Calculated properties

1. a Si dangling bond (backed by three Si) near the interface of Hf0.5Zr0.5O2/SiO2 on Si(001), 0.6 Å into the Si from interface 1, the upper (001) face of Si against SiO2: HSE06 (remark: one site in one model; this method failed its lab check) energy of the 0/-1 charge transition level above the valence-band maximum of silicon 0.82 eV, E$_{CBM}$(Si) − ε(0/-1) 0.31 eV, 0/-1 trap level above the valence band edge of amorphous SiO$_2$ 4.79 eV, (0/-1) charge transition level below the CBM of amorphous SiO$_2$ 2.69 eV, 0/-1 trap level above the valence band edge of amorphous Hf$_{0.5}$Zr$_{0.5}$O$_2$ 3.92 eV, (0/-1) charge transition level below the CBM of amorphous Hf$_{0.5}$Zr$_{0.5}$O$_2$ 1.39 eV